DFT results

## Na2CdPb [F-43m, No. 216], Ga atom occupying a Cd lattice site (Ga_Cd), 1/8 substitution
PBE results
remark: doubtful: it includes the strain energy of another functional's geometry
ΔE_sub: 0.5 eV

## Sc5InN6 [Cmmm, No. 65], (010) surface plane, 13.7 Å thin film
PBE results
E_vac − E_CBM: 3.5 eV

## FeCl3 [P312, No. 149], two-dimensional crystal, 1L nanosheet
rev-vdW-DF2 results
E_f: -0.8 eV/atom

## In2Bi [P63/mmc, No. 194], neutral Bi-site vacancy (V_Bi), 36-atom host supercell
RPBE results
density of states N(E) averaged over approximately E_F ± 0.4 eV: 0.467 states/eV per atom

## AuCuSn8 [C222], (010) surface, 6.1 Å film
PBE results
E_surf: 0.3 J m⁻²

## ZrMoN2 [P3m1, No. 156]
optB88-vdW results
density of states N(E) averaged over approximately E_F ± 0.4 eV: 0.522 states/eV per atom

## PbRuO4 [P-421m, No. 113], (100) surface plane, 9.5 Å thin film
PBEsol results
⟨d_NN⟩: 1.917 Å
z_max − z_min of the slab's atomic positions: 9.503 Å
minimum nearest-neighbour distance: 1.741 Å

## Li2VMoO4 [C2/m], (010) surface, 4.1 Å film
PBEsol results
magnetic moment per atom: 0.1 Bohr magnetons per atom

## PdTeSe [P3m1], (11-20) surface, 9.8 Å film
LDA results
density of states N(E) averaged over approximately E_F ± 0.2 eV: 0.291 states/eV per atom

## Cd3ZnSe2Te2 [P3m1], (11-20) surface, 8.9 Å film
PBE results
E_vac − E_CBM: 4.0 eV

## Hg5S3Te2 [R3m, No. 160], (11-20) surface plane, 6.6 Å thin film
PET-OMat-S (machine-learned potential) results
E_surf: 0.1 J m⁻²

## Na3SbSe3 [P213, No. 198], neutral antisite Se on the Sb sublattice (Se_Sb), 28-atom host supercell
PBE results
mean outward relaxation of the nearest neighbours around the defect: 0.114 Å
maximum atomic displacement in the host lattice: 0.176 Å

## layered hexagonal AlN, (10-10) surface plane, 14.3 Å thin film
revPBE+D3 results
remark: doubtful: it includes the strain energy of another functional's geometry
E_surf: 2.5 J m⁻²

## In2MoO6 [P-31m, No. 162], neutral O-site vacancy (V_O), relative to the pure elements, supercell of 27 atoms
PBEsol results
energy of formation: 3.0 eV

## BN [Fmm2, No. 42], two-dimensional crystal, 3-layer
GLLB-SC results
computed bandgap energy: 6.6 eV
experimental value: BN (hexagonal, P63/mmc): band gap = 5.9 eV (monolayer, 298 K, approximate value)

## Co3Ni2Si10 [C2/m], neutral Si vacancy (site 2 of 5), 45-atom cell, from the pure elements
PBEsol results
energy of formation: 2.3 eV

## Ni2Zn2SbAs [P4mm], P substituting for As, 1 in 4
r²SCAN results
remark: doubtful: it includes the strain energy of another functional's geometry
ΔE_sub: -0.3 eV

## HfTiO4 [C2/m, No. 12], (100) surface plane, 10.0 Å thin film
PBE+U results
computed minimum direct band gap: 2.501 eV

## proustite (Ag3AsS3), P atom occupying an As lattice site (P_As), 1/4 substitution
PBE results
remark: doubtful: it includes the strain energy of another functional's geometry
ΔE_sub: 0.0 eV

## CsBi2 [Fd-3m, No. 227]
PBEsol results
remark: doubtful
density of states N(E) averaged over approximately E_F ± 0.4 eV: 0.601 states/eV per atom

## MoSeTe [P-6m2], neutral Se-on-Te antisite, 24-atom cell, from the pure elements
PET-OMAD-S (machine-learned potential) results
remark: doubtful: it includes the strain energy of another functional's geometry
energy of formation: -0.7 eV

## Hf2ZrS2Se4, Sc atom occupying a Hf lattice site (Sc_Hf) (next to 1 S and 5 Se) in a sheet, 1/6 substitution
PBE results
work function Φ: 6.1 eV

## CaGa2 [P63/mmc, No. 194], (10-10) surface plane, 11.5 Å thin film
PBEsol results
remark: doubtful: the cells may differ in a second way, such as a distortion that only some of them made, so their differences needn't come from the stated change
E_surf: 1.3 J m⁻²

## HfTi3Si4 [Pm, No. 6], Ge atom occupying a Si lattice site (Ge_Si) (site 4 of 4), with 6.25% germanium
PBE results
density of states N(E) averaged over approximately E_F ± 0.4 eV: 0.402 states/eV per atom

## ecandrewsite (ZnTiO3), (10-11) surface plane, 8.4 Å thin film
PBEsol results
VBM depth below vacuum: 6.7 eV

## HfTaC2 [P4/mmm, No. 123], N atom occupying a C lattice site (N_C) (next to 2 Hf and 4 Ta), with 12.5% nitrogen
PBEsol results
density of states N(E) averaged over approximately E_F ± 0.4 eV: 0.259 states/eV per atom

## ScTa2V [Pmm2, No. 25], Nb atom occupying a Sc lattice site (Nb_Sc), 1/8 substitution
PBE results
unit cell dimension a: 3.332 Å
b: 4.757 Å
c-axis length: 4.575 Å
⟨d_NN⟩ (dopant site, 14-fold coordination): 2.996 Å
lattice volume change on a per-atom basis: -0.532 %

## HfMoCN [P3m1], neutral C-on-N antisite, 36-atom cell
PBEsol results
density of states N(E) averaged over approximately E_F ± 0.4 eV: 0.372 states/eV per atom

## CoNi3Si8 [Cmmm, No. 65], Ge atom occupying a Si lattice site (Ge_Si) (next to 2 Co, 2 Ni and 6 Si), with 12.5% germanium
PBEsol results
density of states N(E) averaged over approximately E_F ± 0.4 eV: 0.217 states/eV per atom

## LaIrP [I41md, No. 109], (110) surface plane, 4.4 Å thin film
PBE results
density of states N(E) averaged over approximately E_F ± 0.2 eV: 0.579 states/eV per atom

## Hf2Zr2CN3 [R3m, No. 160], (11-20) surface plane, 4.8 Å thin film
r²SCAN results
remark: doubtful: it includes the strain energy of another functional's geometry
E_surf: 3.2 J m⁻²

## alpha-cristobalite-like CO2 [P41212, No. 92], (001) surface plane, 4.2 Å thin film
BLYP results
E_vac − E_CBM: 3.8 eV